Task: estimate the LAK result for a freestanding sheet of HfSeTe (remark: doubtful).
Answer: valence band maximum below the vacuum level 4.74 eV

Q: What does GGA-PBEsol give for the (1 0 0) SnPbSeTe surface in P4/nmm (6.6 Å film)?
A: The valence band maximum below the vacuum level is 4.25 eV.

Task: estimate the HSE result for the (0 0 1) face of calcium magnesium silicide (CaMgSi) in Pnma (16.5 Å film) (remark: doubtful: the step to a band edge, which was taken from another method's bands, may not hold here).
Answer: valence band maximum below the vacuum level 2.70 eV

Task: estimate the LAK result for a (100)-oriented film of Mg$_5$ZnO$_6$ (about 13 Å thick).
Answer: valence band maximum below the vacuum level 5.38 eV

Q: What does vdW-DF-C09 give for the (0 0 1) rutile hafnia surface (9.7 Å film)?
A: The valence band maximum below the vacuum level is 5.90 eV.

Task: estimate the HSE06@PBE result for the (11-20) surface of GaAlN2 in P3m1 (6.3 Å film).
Answer: valence band maximum below the vacuum level 6.75 eV

Task: estimate the PBE+D3 result for the (100) surface of AgCu2Al3O6 in C2/m (6.5 Å film).
Answer: valence band maximum below the vacuum level 5.41 eV

Task: estimate the revTPSS result for a (100) film of CsHF2 (about 9 Å thick (on the ordered crystal's own axes)).
Answer: valence band maximum below the vacuum level 7.48 eV

Task: estimate the GGA-PBE result for the (11-20) beta-sodium disulfide surface (8.9 Å film).
Answer: valence band maximum below the vacuum level 3.77 eV

Task: estimate the GGA-PBEsol result for the (11-20) wurtzite cadmium selenide surface in P6$_3$mc (4.3 Å film).
Answer: valence band maximum below the vacuum level 5.89 eV
Measurements on CdSe (wurtzite, P63mc) find an ionisation energy of 6.62 eV (photothreshold).

Q: What does GGA-PBEsol give for the (0001) hexagonal sodium antimonide surface (18.9 Å film)?
A: The valence band maximum below the vacuum level is 2.85 eV.
Experiment gives Na3Sb (P63/mmc) an ionisation energy of 3.1 eV (film, effective photoemission threshold of photocathode).

Q: What does r²SCAN give for the (11-20) InGaPSb surface in P3m1 (6.3 Å film)?
A: The valence band maximum below the vacuum level is 5.07 eV.

Task: estimate the HSE06+D3(BJ) result for the (11-20) surface of Al2GaP2As in P3m1 (5.9 Å film).
Answer: valence band maximum below the vacuum level 5.92 eV

Task: estimate the r2SCAN+D3(BJ) result for the (11-20) CaSiGe surface in R3m (9.7 Å film).
Answer: valence band maximum below the vacuum level 3.24 eV

Q: What does HSE06@PBE give for the (100) surface of α-CdSO4 in Pmn21 (16.4 Å film)?
A: The valence band maximum below the vacuum level is 9.00 eV.

Q: What does PBE0@PBE give for a freestanding sheet of antimony triselenide (Sb$_2$Se$_3$)?
A: The valence band maximum below the vacuum level is 6.06 eV.